Simulation summary

Formula & Space group & Method & Calculated energy gap [eV] \\
\hline
Au2AgPt & P2/m, No. 10 & revPBE & 0.00 \\